DFT results

Formula	Symmetry	Case	Functional	Remark	Result
4H-silicon carbide	P6$_3$mc, no. 186	palladium interstitial, Δμ$_i$ = 0 for all elements, relative to the elemental phases	r²SCAN with HSE06 band edges	a lower state may be missing; not checked against measurements	defect formation enthalpy with the Fermi energy at midgap 7.75 eV; preferred defect charge q with the electron chemical potential at mid-gap 0.00 e
β-silicon nitride	P6$_3$/m, no. 176	rhodium replacing silicon, Δμ$_i$ = 0 for all elements, relative to the elemental phases	rev-vdW-DF2 with HSE06 band edges	not checked against measurements	defect formation enthalpy with the Fermi energy at midgap 7.01 eV; preferred defect charge q with the electron chemical potential at mid-gap -1 e
gallium arsenide	-	aluminum interstitial, Δμ$_i$ = 0 for all elements, relative to the elemental phases	rev-vdW-DF2 with HSE06 band edges	a lower state may be missing; the guest may have taken a host atom's site; not checked against measurements	defect formation enthalpy with the Fermi energy at midgap 1.96 eV; preferred defect charge q with the electron chemical potential at mid-gap 1 e
monoclinic ZrO2	P21/c	interstitial K, with the pure elements as reservoirs	hybrid DFT (HSE06)	a lower state may be missing; not checked against measurements	defect formation enthalpy with the Fermi energy at midgap 3.94 eV; preferred defect charge q with the electron chemical potential at mid-gap 1 e; E$_f$(q = +1, E$_F$ = E$_{VBM}$) 1.31 eV; E$_f$(q = 0, E$_F$ = E$_{VBM}$) 6.17 eV
ordered Hf$_{0.5}$Zr$_{0.5}$O$_2$	P2$_1$, no. 4	boron replacing hafnium, chemically ordered alloy, elemental reservoirs (Δμ$_i$ = 0 for all species)	r²SCAN with HSE06 band edges	not checked against measurements	defect formation enthalpy with the Fermi energy at midgap 5.69 eV; preferred defect charge q with the electron chemical potential at mid-gap -1 e
monoclinic arsenic selenide	P2$_1$/c, no. 14	molybdenum replacing arsenic, at the 4e position coordinated by 3 Se atoms, mean bond length 2.43 Å, using elemental reservoirs	rev-vdW-DF2 with HSE06 band edges	a lower state may be missing; not checked against measurements	defect formation enthalpy with the Fermi energy at midgap 1.35 eV; preferred defect charge q with the electron chemical potential at mid-gap 0.00 e
tetragonal BaTiO3	P4mm	In on Ti's site, with the pure elements as reservoirs	r²SCAN with HSE06 band edges	the perfect host is probably unstable at 0 K; not checked against measurements	defect formation enthalpy with the Fermi energy at midgap 5.57 eV; preferred defect charge q with the electron chemical potential at mid-gap -1 e
diamond cubic Si	Fd-3m	interstitial N, with the pure elements as reservoirs	rev-vdW-DF2 with HSE06 band edges	a lower state may be missing; not checked against measurements	defect formation enthalpy with the Fermi energy at midgap 1.22 eV; preferred defect charge q with the electron chemical potential at mid-gap 0.00 e
rutile tin dioxide	-	zinc interstitial, Δμ$_i$ = 0 for all elements, relative to the elemental phases	hybrid DFT (HSE06)	a lower state may be missing; not checked against measurements	defect formation enthalpy with the Fermi energy at midgap -0.97 eV; preferred defect charge q with the electron chemical potential at mid-gap 2 e; E$_f$(q = +2, E$_F$ = E$_{VBM}$) -3.84 eV
gallium nitride	-	sulfur replacing nitrogen, Δμ$_i$ = 0 for all elements, relative to the elemental phases	hybrid DFT (HSE06)	not checked against measurements	defect formation enthalpy with the Fermi energy at midgap 0.46 eV; preferred defect charge q with the electron chemical potential at mid-gap 1 e; E$_f$(q = +1, E$_F$ = E$_{VBM}$) -1.15 eV
ZnTe	F-43m	Hf on Zn's site, with the pure elements as reservoirs	hybrid DFT (HSE06)	a hybrid suits this metal reservoir poorly; not checked against measurements	defect formation enthalpy with the Fermi energy at midgap 1.65 eV; preferred defect charge q with the electron chemical potential at mid-gap 1 e; E$_f$(q = +2, E$_F$ = E$_{VBM}$) -0.47 eV; E$_f$(q = +1, E$_F$ = E$_{VBM}$) 0.48 eV; E$_f$(q = 0, E$_F$ = E$_{VBM}$) 2.16 eV; E$_f$(q = -1, E$_F$ = E$_{VBM}$) 4.31 eV
molybdenite (molybdenum disulphide)	P6$_3$/mmc, no. 194	gallium replacing molybdenum, Δμ$_i$ = 0 for all elements, relative to the elemental phases	hybrid DFT (HSE06)	a hybrid suits this metal reservoir poorly; not checked against measurements	defect formation enthalpy with the Fermi energy at midgap 4.59 eV; preferred defect charge q with the electron chemical potential at mid-gap -1 e; E$_f$(q = 0, E$_F$ = E$_{VBM}$) 4.89 eV; E$_f$(q = -1, E$_F$ = E$_{VBM}$) 5.32 eV